Formula; Symmetry; System; Theory; Remark; Result
wurtzite GaN; P63mc; Mn on Ga's site next to interstitial H, in its lowest form at each charge; DFT (r2SCAN); not checked against measurements; "lowest principal value of the elastic dipole (positive if it expands the crystal) (charge +1, Fermi level at the valence band top) 5.1 eV; middle principal value of the elastic dipole (positive if it expands the crystal) (charge +1, Fermi level at the valence band top) 10.1 eV; highest principal value of the elastic dipole (positive if it expands the crystal) (charge +1, Fermi level at the valence band top) 12.1 eV"
Al3Sc; Pm-3m; L12 structure, in shear on (110) along [001], other stresses relaxed; DFT (r2SCAN); past the first instability in r2SCAN; "distance between the Al-Sc neighbours that the load stretches most (at 24.5% shear strain) 3.212 Å; distance between the Al-Sc neighbours that the load stretches most (at 28% shear strain) 3.269 Å; distance between the Al-Sc neighbours that the load stretches most (at 31.5% shear strain) 3.330 Å; distance between the Al-Sc neighbours that the load stretches most (at 35% shear strain) 3.389 Å; distance between the Al-Sc neighbours that the load stretches most (at 38.5% shear strain) 3.450 Å"
Ge(100)-(2×1):H,OH (one OH and one H per dimer, every OH on the same side of the row) after substituting F for 0.8 OH per nm²; -; removal of one surface atom as GeF(g), 1.28 nm² slab cell; rev-vdW-DF2//r2SCAN+rVV10; "not checked against measurements; an upper bound"; removal energy (at the easiest site found, with any ligands taken from the surface) 4.20 eV
tetragonal zirconia; P42/nmc; mode I cleavage on (100), tetragonal phase, cleaved across a 1.80 Å interplanar gap, both faces terminated by mixed Zr and O layers; HSE06 on r2SCAN geometries; "not checked against measurements; may depend on the slab's thickness"; relaxed work of separation (both faces together, in the 1×1 cell) 2.62 J/m²
hexagonal zinc oxide(0001) slab; P63mc; wurtzite, 20.9 Å slab relaxed in a 1×1 surface cell, cleaved between planes 1.98 Å apart, O-terminated face (opposite face Zn-terminated), Zn atom 0.32 Å below the outermost atom; DFT (r2SCAN); may depend on the slab's thickness; "outward displacement from the bulk site 0.02 Å; lateral displacement from the bulk site 0.00 Å; Bader charge 1.35 e; shortest Zn-O distance 1.898 Å"
gas-phase reaction MoOCl4 + Si(OH)3(Si(OH)3) → MoO(Si(OH)3)Cl3 + SiCl(OH)3; -; "second reactant: a molecular model of an oxygen vacancy, which is an Si-Si bond; surface modeled: silica"; PW6B95-D3(BJ)//ωB97X-D3(BJ); "not checked against measurements; a species has a lower, rearranged form"; reaction enthalpy at 298 K -95.1 kJ/mol
rutile TiO2; P42/mnm; Co on Ti's site, charge +1, spin 1, about C1 symmetry, nucleus: O with 3 Ti at 1.93 to 1.99 Å, 2.83 Å from the atom with the most spin, mean of 2 alike; r2SCAN on HSE06 geometries; "this charge is never the stable one; in a test radical the isotropic part was over 25% off the all-electron value"; "isotropic ¹⁷O hyperfine coupling a -2.01 MHz; axial ¹⁷O hyperfine coupling b (A∥ = a + 2b) -1.74 MHz"
alpha-alumina; R-3c; carbon replacing aluminum neighboring silicon replacing aluminum, charge +1, spin 1/2, about C3 symmetry, nucleus: O with 1 C at 1.39 Å and 3 Al at 1.97 to 2.17 Å, 1.39 Å from the atom with the most spin, mean of 3 alike; DD-PBE0 on HSE06 geometries; -; "isotropic ¹⁷O hyperfine coupling a -15.9 MHz; axial ¹⁷O hyperfine coupling b (A∥ = a + 2b) -13.6 MHz; quadrupole coupling eQVzz/h of ¹⁷O -9.13 MHz; net spin on the atom (in its Voronoi cell) 0.065 electrons"
SiH2Cl2 adsorbate on tetragonal WSi2(112) (Si termination) precovered with CO at 9.6 nm⁻²; -; slab cell with a surface area of 1.24 nm²; rev-vdW-DF2; "the surface itself rearranges; the layer rearranges into a lower form than its reference; the layer has a lower arrangement that the search missed; the search may have missed a lower arrangement of the layer; may include a further rebuilding of the surface; the layer is metastable"; "net Bader charge on the adsorbate 0.03 e; work function change on adsorption -0.28 eV; highest harmonic wavenumber of the adsorbate 2222 cm-1"
bare Ir(111) surface; -; "band of the bend of CH bonded to two C and Ru (mixed with the C-C stretch of CH bonded to two C and Ru; the highest in wavenumber of 5 such; one mode per cell) at the reacting site after the step Ru(EtCp)2 → C14H17Ru* + H* (Ru(EtCp)2 dissociates at a C-H bond of an ethyl's CH3), 1.0 nm² per periodic cell"; rev-vdW-DF2; "not checked against measurements; the product may have lower forms"; infrared intensity (per cell, field normal to the surface) 0.0 km/mol
hexagonal ruthenium; P63/mmc; W impurity on the (0001) surface, A step (close-packed, square microfacet) of the unreconstructed stepped (01-19) surface, 10.5 Å mean terrace width, A/B steps alternating, 1 W every 8.1 Å along the step; r2SCAN+rVV10 on rescaled PBEsol geometries; this method missed its lab check; "binding energy to the step (from its best terrace site to its best step site, positive if it gathers at steps) 0.27 eV; change in the step energy per length (on moving the W from the terrace to the step) -33 meV/Å; log10 of the ratio of its best step site's occupancy to its best terrace site's (dilute Boltzmann estimate at 25 °C) 4.5; log10 of the ratio of its best step site's occupancy to its best terrace site's (dilute Boltzmann estimate at 200 °C) 2.9; log10 of the ratio of its best step site's occupancy to its best terrace site's (dilute Boltzmann estimate at 400 °C) 2.0"
Mo; Im-3m; Cu-P pair (Cu on Mo's site and P on Mo's site), 108-site supercell, 3.29 Å apart, on lattice sites 3.15 Å apart, sharing 4 host neighbours; DFT (r2SCAN); -; "change in the relaxation volume on pairing 0.0 Å³; largest displacement of a host atom 0.06 Å; Bader charge of Cu -0.41 e; shortest Cu-Mo distance 2.68 Å; displacement of Cu off the lattice site 0.13 Å; Bader charge of P -1.03 e"
a-In–Ga–Zn–O with cation ratio In:Ga:Zn = 2:3:1; -; "Ga atom (with a share of the trapped electrons; neighbours O at 1.87, 1.89 and 1.91 Å; nearest metal In at 2.62 Å; 1.72 Å from the defect) at an O vacancy holding one H (charge -1; as H on metal; the missing O was bonded to 1 In and 2 Ga; nearest metals Ga at 1.7 Å, In at 1.8 Å, Ga at 2.1 Å, Ga at 3.0 Å and Ga at 3.5 Å)"; LAK on r2SCAN geometries; "such values missed their lab check; a learned potential made the glass; the structure isn't a minimum in HSE06; metals trap two of the electrons, and in HSE06 such forms are almost never as stable as charge +1; includes a lasting rearrangement of the glass"; "quadrupole coupling C_Q of ⁷¹Ga -15.5 MHz; field-gradient asymmetry η 0.13"
cubic potassium tantalate; Pm-3m; cubic perovskite phase, loaded in tension along [100] under uniaxial-stress conditions; DFT (r2SCAN); past the first instability in r2SCAN; "transverse strain (along [010], at 15% tensile strain) -1.7 %; transverse strain (along [010], at 17.5% tensile strain) -1.9 %; transverse strain (along [010], at 20% tensile strain) -2.1 %; transverse strain (along [010], at 22.5% tensile strain) -2.2 %; transverse strain (along [010], at 25% tensile strain) -2.4 %; transverse strain (along [010], at 27.5% tensile strain) -2.5 %"
SiF3N(CH3)2(a) → N(CH3)2(a) + SiF3(a), Ti5Si3(0001), Si/Ti termination; -; -; optB88-vdW//rev-vdW-DF2; "the same calculation in rev-vdW-DF2 missed its lab check; the program warned about an electronic state"; "activation barrier from the adsorbed reactant 0.53 eV; energy of the transition state relative to the gas-phase reactant -1.59 eV"
amorphous Ga-Zn-O with Ga:Zn = 2:1; -; "O atom (bonded to 2 Ga and 1 Zn; 3.49 Å from the defect) at an O vacancy (charge +2; the missing O was bonded to 3 Ga; nearest metals Ga at 2.7 Å, Ga at 2.7 Å, Ga at 3.3 Å, Zn at 3.3 Å and Ga at 3.3 Å)"; HSE06 on r2SCAN geometries; "such values missed their lab check; a learned potential made the glass; the sign means little, as η is near 1"; quadrupole coupling C_Q of ¹⁷O -5.23 MHz
silicon (111) with a full monolayer of OH, one on each top-layer atom; -; etch step (*Si)3Si(OH) + HF(g) + HF(g) → (*Si)2SiF(OH) + *SiH + HF(g) (HF breaking the Si-Si back bond, with a second HF as the proton's relay), A_cell = 1.15 nm²; RPBE//r2SCAN+rVV10; "not checked against measurements; a better way to the gas may need less"; desorption energy of the gaseous product 0.20 eV
Ca and Ti co-doped wurtzite Al0.67Sc0.33N (8.33% and 8.33% of cation sites, respectively); -; single-domain, fully relaxed Al24Sc16Ti4Ca4N48 supercell, one special quasi-random structure; DFT (LDA); "the same calculation in r2SCAN+rVV10 missed its lab check; functionals disagree widely"; piezoelectric constant d33,f of a clamped film (along c) 38.94 pm/V
Sn–O bond cleavage in Sn(OH)F2-OSn(OH)3 (a cluster model of SnO2) by HCl in aqueous solution; -; 3 extra explicit H2O, [preassociated etchant] = 1 M, via initial coordination of the entering group to the metal; LC-ωPBE-D3(BJ)/SMD//B3LYP-D4; "this method missed its lab check; includes the metal's uptake of water; the metal may hold too few waters; forms with a further bridge, which can be much lower, were left out"; "Gibbs energy of the reactant complex relative to the separated reactants (25 °C) -120.5 kJ/mol; Gibbs energy of the first transition state relative to the separated reactants (Sn-Cl forms, 25 °C) -95.4 kJ/mol; Gibbs energy of the intermediate relative to the separated reactants (with the bond whole and a new group other than water on the metal, 25 °C) -179.3 kJ/mol; Gibbs energy of the second transition state relative to the separated reactants (Sn-O breaks, 25 °C) -118.9 kJ/mol; Gibbs energy of the product complex relative to the separated reactants (25 °C) -145.1 kJ/mol"
Ruddlesden-Popper Sr5Ti4O13 with 2 La_Sr + 2 Na_Sr in a supercell of 2 formula units; -; stress-free P1 structure, lowest-energy arrangement identified; HSE06 on r2SCAN+rVV10 geometries; "not checked against measurements; its symmetry isn't settled"; calculated band gap 3.56 eV
zinc-blende CdS; F-43m; interstitial Pd; hybrid DFT (HSE06); "a lower state may be missing; a further charge may be stable; this method missed its lab check"; lowest stable charge 0.00 e
amorphous phase of TeO2; -; reaction Te-O + NH3 → Te-NH2 + H-O of one molecule with one Te-O bond, one representative site, d(Te–O) = 1.99 Å, ∠Te–O–Te = 123°, attacked Te bound to 4 O, leaving O to 2 Te; r2SCAN+rVV10; "a learned potential made the glass; other bonds change too"; zero-point correction to the energy of the molecule beside the bond before it reacts (relative to the free gas and the empty glass) 0.15 eV
one Bi atom on the otherwise adsorbate-free, distorted (100) surface of cubic TaN; -; -; rev-vdW-DF2; "the same calculation in r2SCAN+rVV10 missed its lab check on barriers; a soft, vacancy-free slab, unlike the real crystal"; "hopping diffusion barrier in the easiest direction 0.377 eV; hopping diffusion barrier in the second easiest direction 0.480 eV"
β-Si3N4(0001) with a mixed termination of 6.0 NH2 nm⁻² and 6.0 NH nm⁻²; -; etch step (*N)2(*NH)SiH + HCl(g) → (*N)2(*NH)SiCl + H2(g) (HCl replacing H), A_cell = 1.50 nm²; HSE06-D3(BJ)//r2SCAN+rVV10; not checked against measurements; "reaction energy (from the separated reactants to the separated products) -1.00 eV; reaction energy (from the separated reactants to the adsorbed products, before desorption) -1.08 eV; desorption energy of the gaseous product 0.07 eV"